Formula	Symmetry	System	measured	Theory	Remark	Result
ZrAg3NaSe4	P-43m, No. 215	-	-	MACE-MPA-0+D3(BJ) (machine-learned potential)	-	average volume per atom 27 Å^3/atom
Zr2TiS6	C2/m	-	-	optB88-vdW	-	theoretical direct gap E_g,dir 0.512 eV
Pd5AgSe	P4/mmm	-	-	DFT-LDA	doubtful	electronic density of states near the Fermi level (within about 0.2 eV) 0.488 states/eV per atom
AgAlTe2	Pmn21	+1.6% biaxial strain in the (100) plane	unstrained AgAlTe2 (chalcopyrite, I-42d): band gap = 2.2 eV	HSE	-	theoretical VBM–CBM gap 0.6 eV